{"compound": "tetragonal Sr2ZrSnO6", "space_group": "I4/m", "system": "+2% (110) biaxial strain, out-of-plane dimension fixed", "method": "GGA-PBE", "total energy per atom referenced to zero strain [meV atom⁻¹]": 11.66, "average in-plane stress (tensile positive) [GPa]": 6.271}
{"compound": "trigonal Nb2CN", "space_group": "P3m1", "system": "uniaxial strain ∥ [1-100]: -1%", "method": "GGA-PBE", "lattice parameter along the a axis [Å]": 3.274, "unit-cell edge length c [Å]": 5.842, "density ρ [g cm⁻³]": 6.434, "average nearest-neighbour interatomic distance [Å]": 2.031, "minimum first-shell coordination distance d_min of N [Å]": 2.030, "distance from nitrogen to the furthest atom in its first coordination sphere [Å]": 2.116}
{"compound": "InAl3PAs3", "space_group": "Pm", "system": "-2.4% uniaxial strain along [001]", "method": "GGA-PBEsol", "distance from aluminum to the furthest atom in its first coordination sphere [Å]": 2.477, "⟨ε⊥⟩ [%]": 0.653}
{"compound": "orthorhombic SnGeTiSiO8", "space_group": "Imm2", "system": "at the lattice parameters of SnGeHfSiO8", "method": "HSE", "calculated smallest direct gap [eV]": 3.527}
{"compound": "RuNiAl3", "space_group": "I4mm", "method": "r²SCAN+rVV10", "remark": "doubtful: it includes the strain energy of another functional's geometry", "formation enthalpy [eV/atom]": -0.65}
{"compound": "orthorhombic TaCl2I2", "space_group": "Immm", "method": "rev-vdW-DF2", "calculated bandgap [eV]": 1.01}
{"compound": "trigonal TiSiC2", "space_group": "P3m1", "method": "GGA-PBE", "formation enthalpy [eV/atom]": -0.16}
{"compound": "Sn4GeSTe4", "space_group": "R3m", "method": "SevenNet-0 (machine-learned potential)", "mean atomic volume [Å³ per atom]": 30.8}
{"compound": "ordered W0.5Mo0.5O3", "system": "freestanding sheet, εxx = +2.4%, other strain components zero, x ∥ shortest lattice vector", "method": "PW91", "remark": "doubtful", "electron affinity (EA) [eV]": 7.01}
{"compound": "cubic BaEu2MoO6", "space_group": "Fm-3m", "method": "PBE+U", "highest spin magnetic moment among all atomic sites [μ_B]": 6.740}
{"compound": "monoclinic HfNbO4", "space_group": "P21/m", "method": "GGA-PBEsol", "formation enthalpy [eV/atom]": -3.08}
{"compound": "In2AlAs3", "space_group": "Pm", "system": "-2.4% uniaxial strain along [100]", "method": "GGA-PBEsol", "remark": "doubtful: the gap is so narrow that the bands may be inverted", "reciprocal of the direction-averaged inverse hole effective mass [mₑ]": 0.072}
{"compound": "AuGaO2", "space_group": "P4mm", "method": "rev-vdW-DF2", "near-Fermi-level density of states (DOS, window half-width ≈ 0.2 eV) [states/eV per atom]": 0.405, "average vF [10⁵ m/s]": 6.163}
{"compound": "alpha-Ti", "space_group": "P63/mmc", "system": "uniaxial strain ∥ [0001]: +2.25%", "method": "GGA-PBE", "near-Fermi-level density of states (DOS, window half-width ≈ 0.2 eV) [states/eV per atom]": 1.126, "average vF [10⁵ m/s]": 2.622, "total energy per atom referenced to zero strain [meV atom⁻¹]": 4.028, "uniaxial tensile stress (negative in compression) [GPa]": 3.285}
{"compound": "trigonal Mo4S2Se3Te3", "space_group": "P3m1", "method": "r²SCAN+rVV10+SOC", "remark": "doubtful: it includes the strain energy of another functional's geometry", "formation enthalpy [eV/atom]": -0.61}
{"compound": "LaOBiS2", "system": "freestanding sheet, strained +1% along both in-plane axes", "method": "GGA-PBE", "average nearest-neighbour interatomic distance [Å]": 2.534, "thickness d from the bottommost to the topmost atom [Å]": 11.03, "minimum first-shell coordination distance d_min of S [Å]": 2.495, "distance from sulfur to the furthest atom in its first coordination sphere [Å]": 2.903}
{"compound": "rhombohedral ReSTe", "space_group": "R3m", "method": "PBE+D3(BJ)", "near-Fermi-level density of states (DOS, window half-width ≈ 0.2 eV) [states/eV per atom]": 0.750, "average vF [10⁵ m/s]": 3.196}
{"compound": "rhombohedral ordered CdS0.5Se0.5", "space_group": "R3m", "system": "biaxial ε∥ = -3%, (0001) plane", "method": "Stillinger-Weber (force field)", "mean atomic volume [Å³ per atom]": 25.1}
{"compound": "rhombohedral ordered Mg0.5Zn0.5Se", "space_group": "R3m", "system": "+1.5% (0001) biaxial strain, out-of-plane dimension fixed", "method": "HSE06@PBE", "calculated smallest direct gap [eV]": 2.617}
{"compound": "rhombohedral TiBiFe2O6", "space_group": "R3", "method": "revPBE", "electronic DOS g(EF) [states/eV per atom]": 1.227, "spin polarization near EF [%]": 12.14, "highest spin magnetic moment among all atomic sites [μ_B]": 3.731}
{"compound": "hexagonal Ba2Zr2Se3Te3", "space_group": "P-6m2", "method": "MACE-MPA-0 (machine-learned potential)", "mean atomic volume [Å³ per atom]": 32.3}
{"compound": "orthorhombic CsAuCuCl3", "space_group": "Ama2", "method": "GGA-PBE", "lattice parameter along the a axis [Å]": 5.933, "b-axis lattice constant [Å]": 14.02, "unit-cell edge length c [Å]": 9.224, "density ρ [g cm⁻³]": 4.326, "average nearest-neighbour interatomic distance [Å]": 2.548, "minimum first-shell coordination distance d_min of Cu [Å]": 2.263}
{"compound": "Ga3P2As", "space_group": "P3m1", "system": "+1.5% uniaxial strain along [0001]", "method": "GFN1-xTB (tight binding)", "wavenumber of the lowest-lying optical phonon at the Brillouin zone centre (negative if imaginary) [cm-1]": 54.74}
{"compound": "monoclinic ordered GaP0.5As0.5", "space_group": "Pm", "system": "biaxial ε∥ = +2.4%, (010) plane", "method": "LDA", "lattice parameter along the a axis [Å]": 6.898, "b-axis lattice constant [Å]": 3.846, "unit-cell edge length c [Å]": 9.759, "density ρ [g cm⁻³]": 4.721, "average nearest-neighbour interatomic distance [Å]": 2.392, "minimum first-shell coordination distance d_min of P [Å]": 2.370}
{"compound": "tetragonal NbTeF2", "space_group": "P4/mmm", "system": "biaxial ε∥ = +3.6%, (001) plane", "method": "MACE-MPA-0 (machine-learned potential)", "total energy per atom referenced to zero strain [meV atom⁻¹]": 34.89, "average in-plane stress (tensile positive) [GPa]": 6.170}
{"compound": "hexagonal TiReTe4", "space_group": "P-6m2", "system": "at a pressure of 3 GPa", "method": "GGA-PBE", "magnetic moment per atom [μB/atom]": 0.06}
{"compound": "trigonal CrBr2", "space_group": "P-3m1", "method": "rev-vdW-DF2", "magnetic moment per atom [μB/atom]": 1.33}
{"compound": "cubic Ga", "space_group": "I-43d", "method": "GGA-PBEsol", "near-Fermi-level density of states (DOS, window half-width ≈ 0.2 eV) [states/eV per atom]": 0.430}
{"compound": "orthorhombic ordered Hf0.75Ti0.25O2", "space_group": "Pmm2", "method": "BLYP", "remark": "doubtful", "conduction-band effective mass [mₑ]": 3.35}
{"compound": "rhombohedral Bi2Te3", "space_group": "R-3m", "system": "biaxial ε∥ = -1.5%, (0001) plane", "method": "GFN1-xTB (tight binding)", "total energy per atom referenced to zero strain [meV atom⁻¹]": 1.845, "average in-plane stress (tensile positive) [GPa]": -0.652}
{"compound": "hexagonal Hf3Ir", "space_group": "P63/mmc", "system": "at a pressure of 5 GPa", "method": "GGA-PBE", "near-Fermi-level density of states (DOS, window half-width ≈ 0.2 eV) [states/eV per atom]": 1.090}
{"compound": "hexagonal SbTaC2", "space_group": "P63mc", "system": "at the lattice parameters of SbVC2", "method": "GGA-PBE", "near-Fermi-level density of states (DOS, window half-width ≈ 0.2 eV) [states/eV per atom]": 0.437}